{"compound": "NiTaO4", "space_group": "I41md, #109", "method": "r²SCAN+U", "mean Bader charge (Ni) [e]": 1.51, "mean Bader charge (Ta) [e]": 3.05, "mean Bader charge (O) [e]": -1.14}
{"compound": "Sr2Mg3GaSn4", "space_group": "P-4m2, #115", "method": "DFT (r2SCAN)", "unscreened plasma energy of free electrons [eV]": 4.39, "least unscreened plasma energy over polarisations [eV]": 0.55, "lowest plasmon [eV]": 11.80, "sunlight absorbed by an opaque piece [%]": 43, "daylight through a 10 nm film [%]": 21, "width of hyperbolic range [eV]": 0.73}
{"compound": "CsYSnCl6", "space_group": "P312, #149", "method": "r²SCAN+rVV10", "energy above hull [meV/atom]": 62, "cohesive energy [eV/atom]": 3.95, "density [g/cm³]": 2.82, "formation energy with spin-orbit coupling [eV/atom]": -2.117}
{"compound": "BaSr2Pd9", "space_group": "R-3m, #166", "method": "DFT (r2SCAN)", "volume [Å³/atom]": 19.7}
{"compound": "HfNbAs2Te2", "space_group": "Imm2, #44", "method": "DFT (r2SCAN)", "volume [Å³/atom]": 22.1}
{"compound": "ScRh2Sn", "space_group": "I4/mmm, #139", "method": "DFT (r2SCAN)", "electrons per atom (filled shells, Sn 5p)": 2.8, "band centre from the Fermi level (filled shells, Sn 5p) [eV]": -4.07}
{"compound": "MgMnF4", "space_group": "Cmmm", "method": "r²SCAN+U", "volume [Å³/atom]": 12.0}
{"compound": "CaHfSi2O7", "space_group": "C2, #5", "method": "r²SCAN with spin–orbit coupling", "valence spin splitting [meV]": 0.00, "conduction spin splitting [meV]": 0.00}
{"compound": "RhHfTe4", "space_group": "P2/m, #10", "method": "r²SCAN+rVV10", "colour CIELAB (L*)": 72, "colour CIELAB (a*)": 2, "colour CIELAB (b*)": 1, "colour CIELAB (C*)": 2}
{"compound": "Sc2Pd5Au5", "space_group": "C2/m, #12", "method": "DFT (r2SCAN)", "electrons per atom (filled shells, Sc 3d)": 1.7, "band centre from the Fermi level (filled shells, Sc 3d) [eV]": -3.12, "electrons per atom (filled shells, Pd 4d)": 9.4, "band centre from the Fermi level (filled shells, Pd 4d) [eV]": -2.82, "electrons per atom (filled shells, Au 5d)": 9.7, "band centre from the Fermi level (filled shells, Au 5d) [eV]": -4.71}
{"compound": "TaNbW2B4", "space_group": "Pmm2", "method": "DFT (r2SCAN)", "electrons per atom (filled shells, B 2p)": 2.5, "band centre from the Fermi level (filled shells, B 2p) [eV]": -5.52}
{"compound": "Cu7P12S9Br7", "space_group": "P63mc", "method": "r²SCAN with spin–orbit coupling", "valence spin splitting [meV]": 0.00, "conduction spin splitting [meV]": 0.00}
{"compound": "RbAgNbBr6", "space_group": "P-31c, #163", "method": "r²SCAN+rVV10", "computed least direct gap [eV]": 0.43}
{"compound": "Sr2CaUAs4", "space_group": "P2/m, #10", "method": "r²SCAN+rVV10", "field gradient Vzz (Ca) [×10²¹ V/m²]": 0.96, "field gradient's asymmetry (Ca)": 0.58, "quadrupole coupling size (Ca) [MHz]": 0.945, "highest NQR line (Ca) [MHz]": 0.195}
{"compound": "cesium tin iodide (CsSnI3)", "space_group": "Pnma, #62", "method": "r²SCAN+rVV10 shifted to the HSE06 gap", "refractive index at long wavelengths": 2.58, "electronic permittivity": 6.65, "refractive index at 589 nm": 3.07, "birefringence at long wavelengths": 0.138, "birefringence at 589 nm": 0.279, "onset of direct absorption at 1 per μm [eV]": 1.12}
{"compound": "RbCdBrCl2", "space_group": "P4/mmm", "method": "r²SCAN+rVV10", "energy above hull [meV/atom]": 36, "cohesive energy [eV/atom]": 2.92, "density [g/cm³]": 3.95}
{"compound": "Sc7Fe2Se2", "space_group": "Imm2, #44", "method": "DFT (r2SCAN)", "net moment [μB/atom]": 0.00}
{"compound": "Hf3Cu8", "space_group": "Pnma, #62", "method": "DFT (r2SCAN)", "energy of formation [eV/atom]": -0.17}
{"compound": "Sn5Se5S", "space_group": "C2/m", "method": "r²SCAN+rVV10", "volume [Å³/atom]": 26.4}
{"compound": "PbSbO(PO4)", "space_group": "P-1", "method": "DFT (r2SCAN)", "r2SCAN gap without the coupling [eV]": 3.30}
{"compound": "MnFe6Al5", "space_group": "Cmmm, #65", "method": "DFT (r2SCAN)", "nearest neighbours (Fe–Al) [Å]": 2.51, "nearest neighbours (Mn–Fe) [Å]": 2.52}
{"compound": "Ca2TiO(PO4)2", "space_group": "Cc, #9", "method": "DFT (r2SCAN)", "hole mass (at 16° from a) [m_e]": 2.5, "hole mass (at 16° from the normal to the ab plane) [m_e]": 8.0, "hole mass (along b) [m_e]": 9.1}
{"compound": "cerium diantimonide (CeSb2)", "space_group": "Cmce, #64", "method": "r²SCAN+rVV10", "volume [Å³/atom]": 29.3}
{"compound": "Ir2CoGa", "space_group": "P4/mmm, #123", "method": "DFT (r2SCAN)", "unscreened plasma energy of free electrons [eV]": 4.72, "least unscreened plasma energy over polarisations [eV]": 4.17, "lowest plasmon [eV]": 20.99, "sunlight absorbed by an opaque piece [%]": 44, "daylight through a 10 nm film [%]": 17, "width of hyperbolic range [eV]": 0.00}